Simulation summary

dissociative electron attachment to gas-phase CrBr₃ yielding CrBr₂⁻ + Br; r2SCAN-D4//ωB97X-D3(BJ) (remark: not checked against measurements); thermochemical onset at 0 K -0.04 eV
gas-phase dissociative ionization e⁻ + Ir(EtCp)(CO) → Ir(EtCp) + CO⁺ + 2 e⁻; ωB97M-V//ωB97X-D3(BJ) (remark: not checked against measurements; a ground state's spin is unsure); thermochemical onset at 0 K 17.00 eV
e + CF₃CH=CHCF₃ → F + CF₃CHCHCF₂+ + 2e (dissociative ionization, gas phase), parent molecule: (E)-1,1,1,4,4,4-hexafluoro-2-butene; CCSD(T)//ωB97X-D3(BJ); thermochemical onset at 0 K 13.14 eV
electron-induced cleavage of a free MoH(CO)₄ molecule into neutral MoH(CO)₃, the CO⁺ fragment ion and 2 outgoing electrons; r2SCAN-D4//ωB97X-D3(BJ) (remark: not checked against measurements); thermochemical onset at 0 K 15.52 eV
gas-phase ion-pair formation e⁻ + IrCp(CO)(py) → Ir(CO)(py)⁺ + Cp⁻ + e⁻, py: pyridine; ωB97M-V//ωB97X-D3(BJ) (remark: not checked against measurements); thermochemical onset at 0 K 8.22 eV
gas-phase EI fragmentation CF₃CH₂OH + e⁻ → [CF₃CHOH]⁺ + H + 2e⁻, parent molecule: 2,2,2-trifluoroethanol; CCSD(T)//ωB97X-D3(BJ); thermochemical onset at 0 K 12.29 eV
electron-capture-induced dissociation of vapor-phase Ir(N₂) into N₂ and Ir⁻; B2GP-PLYP-D3(BJ)//ωB97X-D3(BJ) (remark: not checked against measurements); thermochemical onset at 0 K -0.41 eV
the gas-phase dissociative ionization e⁻ + MnF → Mn⁺ + F + 2 e⁻; B2GP-PLYP-D3(BJ)//ωB97X-D3(BJ) (remark: not checked against measurements); thermochemical onset at 0 K 11.86 eV
ionizing collision of an electron with a free SnF₃(OH) molecule producing SnF₂(OH) + F⁺ + 2e; ωB97M-V//ωB97X-D3(BJ) (remark: not checked against measurements); thermochemical onset at 0 K 22.03 eV
gas-phase dissociative ionization e⁻ + Mo(iPr)Cl5 → Mo(iPr)Cl4⁺ (rearranged) + Cl + 2 e⁻; ωB97M-V//ωB97X-D3(BJ) (remark: not checked against measurements); thermochemical onset at 0 K 8.79 eV
gas-phase EI fragmentation BF₂(OH₂) + e⁻ → [BF(OH₂)]⁺ + F + 2e⁻; r2SCAN-D4//ωB97X-D3(BJ) (remark: not checked against measurements); thermochemical onset at 0 K 13.04 eV
gas-phase DEA reaction GeCl₃Br + e⁻ → GeCl₂Br + Cl⁻; r2SCAN-D4//ωB97X-D3(BJ) (remark: not checked against measurements); thermochemical onset at 0 K 0.06 eV
gas-phase dissociative ionization e⁻ + ZnCl(NEtMe) → ZnCl⁺ + NEtMe + 2 e⁻; B2GP-PLYP-D3(BJ)//ωB97X-D3(BJ) (remark: not checked against measurements); thermochemical onset at 0 K 11.83 eV
F⁻ + SiH₂Br⁺ ion-pair channel of gas-phase SiH₂FBr under electron impact; CCSD(T)//ωB97X-D3(BJ) (remark: not checked against measurements); thermochemical onset at 0 K 10.97 eV
neutral loss of NH₂ on electron ionization of gaseous ZrCl(NH₂) (products: ZrCl⁺ + NH₂ + 2 e⁻); r2SCAN-D4//ωB97X-D3(BJ) (remark: not checked against measurements; a ground state's spin is unsure); thermochemical onset at 0 K 10.94 eV
the gas-phase dissociative ionization e⁻ + GeO(OH)2 → Ge(OH)2⁺ + O + 2 e⁻; r2SCAN-D4//ωB97X-D3(BJ) (remark: not checked against measurements); thermochemical onset at 0 K 13.11 eV